{"compound": "Sc4TiAs5", "system": "(100)-oriented film, about 8 Å thick ({310} on the underlying cubic axes), with Hf for the outermost Sc", "method": "HSE06", "density of states within about 0.2 eV of the Fermi level [states/eV per atom]": 0.411}
{"compound": "magnesium germanium phosphide", "space_group": "I-42d", "system": "Bi_{P} center, 3.12% Bi", "method": "HSE06", "lattice constant a [Å]": 5.786, "lattice constant c [Å]": 10.66, "mean distance from the doped site to its 4 nearest neighbours [Å]": 2.713, "change in volume per atom [%]": 1.291}
{"compound": "Ga3As2Sb", "space_group": "P31m", "system": "(10-10)-oriented surface, 6.2 Å film", "method": "r2SCAN", "ionization energy [eV]": 5.42}
{"compound": "CdZn2HgSTe3", "space_group": "Amm2", "method": "PBEsol", "volume [Å³/atom]": 28.6}
{"compound": "TaW4", "space_group": "I4/m", "system": "Vac_{Ta}^{0} center, 25-atom cell", "method": "PBEsol", "density of states within about 0.4 eV of the Fermi level [states/eV per atom]": 0.554}
{"compound": "Ti4MoAl3", "space_group": "P4/mmm", "system": "Hg_{Al} center (site 2 of 3), 1 in 12", "method": "BEEF-vdW", "density of states within about 0.4 eV of the Fermi level [states/eV per atom]": 0.841}
{"compound": "zinc blende tin carbide", "method": "MACE-MPA-0 (machine-learned potential)", "volume [Å³/atom]": 16.1}
{"compound": "YCuSi", "space_group": "P4/nmm", "system": "In_{Si} center, 1 in 8", "method": "PBEsol", "density of states within about 0.4 eV of the Fermi level [states/eV per atom]": 0.455}